1. bixbyite-type aluminium oxide: HSE06 theoretical Eg^dir 7.40 eV, volumetric mass density 3.88 g/cm3, decomposition energy (negative if stable) 37 meV atom⁻¹ [expt.: Al2O3 (hexagonal close-packed oxygen (corundum), R-3c): density = 3.96 g/cm³; Al2O3 (α (sapphire), R-3c): band gap = 8.8 eV]
2. antimony selenide iodide (Pnma): r2SCAN+D4 heat of formation -0.36 eV per atom [expt.: formation enthalpy = -22.3 kcal/mol, or -0.322 eV/atom (vapour pressure measurement)]
3. PdLaSb (F-43m): HSE06 theoretical Eg^dir 1.34 eV
4. AuRb2ICl3 (Cmmm): r2SCAN+rVV10 magnetic moment 0.00 Bohr magnetons per atom